Simulation summary

Compound & Space group & Case & experiment & Theory & Remark & Result \\
\hline
K$_2$MgH$_4$ & No. 139 & (100)-oriented surface, 10.0-Å-thick slab & - & HSE12s & - & valence band maximum below the vacuum level 4.24 eV \\
RbLiSe & No. 129 & (100)-oriented surface, 11.4-Å-thick slab & - & SCAN & - & valence band maximum below the vacuum level 4.14 eV \\
InS & No. 58 & Rh$_{S}$, sublattice concentration 1/16 & undoped InS (orthorhombic, Pnnm): band gap 2.07 eV (4.2 K) & hybrid DFT (HSE06) & - & computed largest energy gap near the Fermi level 1.603 eV; computed ε(lowest unoccupied) − ε(highest occupied) 0.000 eV \\
Mg$_2$HgZnSe$_4$ & No. 121 & (100)-oriented surface, 5.9-Å-thick slab & - & HSEsol & - & computed smallest valence-to-conduction band gap at the same k-point 1.461 eV \\
baddeleyite-type TiO$_2$ & - & - & TiO2 (anatase, I41/amd): band gap 3.2 eV & hybrid DFT (HSE06) & - & computed largest energy gap near the Fermi level 3.793 eV; computed ε(lowest unoccupied) − ε(highest occupied) 3.793 eV \\
pyrochlore In$_2$Ge$_2$O$_7$ & - & W$_{Ge}$, sublattice concentration 1/8 & undoped In2Ge2O7 (C2/m): band gap 4.43 eV & r²SCAN+rVV10 & doubtful: the moment doesn't fit the electron count, so bands are partly filled on this k-mesh & computed largest energy gap near the Fermi level 1.694 eV; computed ε(lowest unoccupied) − ε(highest occupied) 0.000 eV \\
Cu$_5$GaAl$_2$ & No. 139 & (100)-oriented surface, 4.2-Å-thick slab & - & hybrid DFT (HSE06) & doubtful: it includes the strain energy of another functional's geometry & surface formation energy 1.07 J m-2 \\
BaTiF$_6$ & No. 166 & (11$\bar{2}$0)-oriented surface, 3.7-Å-thick slab & - & HISS+SOC & - & valence band maximum below the vacuum level 11.42 eV \\
Y2VIrRh2 & C2/m & - & - & PET-OMAD-S (machine-learned potential) & - & transverse wave speed c$_T$ in a polycrystalline solid 2.380 km s⁻¹; Θ$_D$ (elastic) 307.8 K \\
Zr$_8$ZnN$_4$ & No. 2 & Zn$_{i}$ (q = 0), supercell size: 26 atoms & - & DFT (r2SCAN) & - & maximum change in position of a host atom 1.046 Å \\
ordered Ge$_{0.625}$Si$_{0.375}$ & No. 115 & v$_{Si}$ (q = 0) (next to 2 Ge and 2 Si), Ge-rich environment, 32 atoms per supercell & - & DFT (LDA) & doubtful: it includes the strain energy of another functional's geometry & E$_f$ 2.87 eV \\
Hg$_2$ZnSTe$_2$ & No. 119 & - & - & hybrid DFT (HSE06) & doubtful: it includes the strain energy of another functional's geometry & enthalpy of formation -0.35 eV atom⁻¹ \\